Computed values

According to DFT (LDA), the barium strontium hafnium oxide BaSrHf2O6 (space group Amm2) (+2% biaxial strain parallel to (001), zero out-of-plane strain) has a strain energy of 13.81 meV atom⁻¹ and an average of the two in-plane principal stresses (tension taken as positive) of 8.060 GPa. According to DFT-PBE, MgSnSi2O7 (space group C2) (+3.38% [001]/[010] shear strain) has a strain energy of 4.049 meV atom⁻¹ and a shear stress σs of 3.296 GPa. At the PET-MAD-S 1.6 (machine-learned potential) level, Sn4GeS3Te2 (space group Cm) (+3% uniaxial strain along [010]) shows a strain energy of 3.414 meV atom⁻¹ and a uniaxial stress (tension positive) of 1.314 GPa. At the PET-OMat-S (machine-learned potential) level, the hafnium zirconium nitride Hf2Zr3N5 (space group C2/m) (under biaxial strain of -1.2% in the (010) plane) shows a strain energy of 4.996 meV atom⁻¹ and an average of the two in-plane principal stresses (tension taken as positive) of -5.598 GPa. At the GFN1-xTB (tight binding) level, the bismuth selenide Bi2Se (space group P-3m1) (under biaxial strain of -2.4% in the (10-10) plane) shows a strain energy of 6.231 meV atom⁻¹ and an average of the two in-plane principal stresses (tension taken as positive) of -2.053 GPa. According to rigid-ion Morse (force field), SnGeSi2O8 (space group Imm2) (+0.5% strain applied along the [010] axis) has a strain energy of 0.281 meV atom⁻¹ and a uniaxial stress (tension positive) of 1.898 GPa. At the MACE-MPA-0 (machine-learned potential) level, the lithium nickel tungsten oxide Li2NiW2O8 (space group P-1) (under biaxial strain of -1% in the (010) plane) shows a strain energy of 1.394 meV atom⁻¹ and an average of the two in-plane principal stresses (tension taken as positive) of -2.026 GPa. According to PET-MAD-S 1.6 (machine-learned potential), a sheet of Sn2SSe (uniaxial strain εyy = +3.2%, y in-plane and ⊥ shortest lattice vector) has a strain energy of 1.346 meV atom⁻¹ and a uniaxial stress (tension positive) of 0.505 N/m. According to PW91, CuGaAsBr (space group I212121) (-0.75% strain applied along the [100] axis) has a strain energy of 0.147 meV atom⁻¹ and a uniaxial stress (tension positive) of -0.249 GPa. At the SevenNet-l3i5 (machine-learned potential) level, Pb2HfSnO6 (space group I4/m) (+1.6% biaxial strain in the (100) plane, other dimensions held) shows a strain energy of 7.934 meV atom⁻¹ and an average of the two in-plane principal stresses (tension taken as positive) of 5.439 GPa. According to PET-OMAD-S (machine-learned potential), Zr4Co2In5 intermetallic (space group P2/m) (under biaxial strain of +1.5% in the (001) plane) has a strain energy of 3.463 meV atom⁻¹ and an average of the two in-plane principal stresses (tension taken as positive) of 2.027 GPa. At the DFT-r2SCAN level, the tantalum niobium nitride Ta2NbN3 (space group R32) (+1.6% biaxial strain parallel to (10-10), zero out-of-plane strain) shows a strain energy of 14.87 meV atom⁻¹ and an average of the two in-plane principal stresses (tension taken as positive) of 13.34 GPa. At the rigid-ion Morse (force field) level, cubic barium titanium oxide (under biaxial strain of +1.5% in the (110) plane) shows a strain energy of 6.047 meV atom⁻¹ and an average of the two in-plane principal stresses (tension taken as positive) of 4.922 GPa. At the PET-MAD-S 1.6 (machine-learned potential) level, the calcium zinc antimonide CaZn2Sb2 (space group P-3m1) (under biaxial strain of +3% in the (0001) plane) shows a strain energy of 13.93 meV atom⁻¹ and an average of the two in-plane principal stresses (tension taken as positive) of 2.768 GPa. At the DFT-PBEsol level, 4H-carborundum (+1.6% strain applied along the [1-100] axis) shows a strain energy of 3.801 meV atom⁻¹ and a uniaxial stress (tension positive) of 7.330 GPa. According to SevenNet-l3i5 (machine-learned potential), the indium scandium aluminum nitride InScAl2N4 (space group P3m1) (under biaxial strain of +2% in the (10-10) plane) has a strain energy of 8.504 meV atom⁻¹ and an average of the two in-plane principal stresses (tension taken as positive) of 5.211 GPa. According to PET-OMat-S (machine-learned potential), CoPtCu (space group P3m1) (+4.5% biaxial strain in the (0001) plane) has a strain energy of 52.68 meV atom⁻¹ and an average of the two in-plane principal stresses (tension taken as positive) of 12.73 GPa. At the PET-MAD-S 1.6 (machine-learned potential) level, stannite-type copper zinc tin selenide (+1.5% biaxial strain parallel to (100), zero out-of-plane strain) shows a strain energy of 4.113 meV atom⁻¹ and an average of the two in-plane principal stresses (tension taken as positive) of 1.832 GPa. According to DFT-r2SCAN, tetragonal strontium magnesium tungstate (under biaxial strain of -1% in the (001) plane) has a strain energy of 1.969 meV atom⁻¹ and an average of the two in-plane principal stresses (tension taken as positive) of -2.590 GPa. At the PET-OMAD-S (machine-learned potential) level, NiAs-type molybdenum mononitride (-4.5% strain applied along the [1-100] axis) shows a strain energy of 30.04 meV atom⁻¹ and a uniaxial stress (tension positive) of -22.11 GPa. At the DFT-r2SCAN level, Cs2CdPbBr6 (space group P4/mmm) (-1.5% biaxial strain in the (100) plane) shows a strain energy of 3.529 meV atom⁻¹ and an average of the two in-plane principal stresses (tension taken as positive) of -0.951 GPa. At the PET-MAD-S 1.6 (machine-learned potential) level, the lead titanium oxide PbTiO4 (space group Cmmm) (under biaxial strain of -1.2% in the (001) plane) shows a strain energy of 2.988 meV atom⁻¹ and an average of the two in-plane principal stresses (tension taken as positive) of -3.312 GPa. At the DFT (LDA) level, GeSiN2 (space group R3m) (under biaxial strain of +2% in the (0001) plane) shows a strain energy of 13.75 meV atom⁻¹ and an average of the two in-plane principal stresses (tension taken as positive) of 8.174 GPa. At the DFT (LDA) level, Tl4Ga4S3Se5 (space group P3m1) (+2% biaxial strain parallel to (0001), zero out-of-plane strain) shows a strain energy of 6.131 meV atom⁻¹ and an average of the two in-plane principal stresses (tension taken as positive) of 1.870 GPa.